Calculated properties

DFT (r2SCAN) run on cubic BaSr₃F₈ (space group Pm3̄m, cubic) finished: volume = 17 Å3/atom
r2SCAN+rVV10 run on CuAuTe2 (space group C2/m) finished: volume = 24 Å3/atom
DFT (r2SCAN) run on tetragonal AgHg₂F₆ (space group P4₂/mnm, tetragonal) finished: volume = 16 Å3/atom
DFT (r2SCAN) run on cubic K₂NaIrF₆ (space group Fm3̄m, cubic) finished: volume = 15 Å3/atom
DFT (r2SCAN) run on monoclinic La₄GeBi (space group C2/c, monoclinic) finished: volume = 33 Å3/atom
DFT (r2SCAN) run on tetragonal La₂RhIrGa (space group P4/nmm, tetragonal) finished: volume = 24 Å3/atom
DFT (r2SCAN) run on orthorhombic CaMg₅Au₂ (space group Immm, orthorhombic) finished: volume = 23 Å3/atom
DFT (r2SCAN) run on Cs2Al2ZrMo6O24 (space group P-1) finished: volume = 17 Å3/atom
DFT (r2SCAN) run on AcFeN2 (space group P3121) finished: volume = 16 Å3/atom
DFT (r2SCAN) run on orthorhombic SrMgInAl₂ (space group Imm2, orthorhombic) finished: volume = 25 Å3/atom
DFT (r2SCAN) run on Ti3Mn2Ga3 (space group P-62m) finished: volume = 15 Å3/atom
r2SCAN+rVV10 run on monoclinic C₈H₁₅NO₆ (space group P2₁, monoclinic) finished: volume = 8 Å3/atom